With DFT (r2SCAN), we obtain for NbFeP2 [Pnma] a formation energy of -0.70 eV/atom. With DFT (r2SCAN), we obtain for CaMg8Rh4 [I4/mmm] a formation energy of -0.36 eV/atom. Calculations on ThSiBr [P-3m1] with r2SCAN+rVV10 yield a formation energy of -1.27 eV/atom. With DFT (r2SCAN), we obtain for Zn₂AgSc₂ [P4/mbm] a formation energy of -0.30 eV/atom.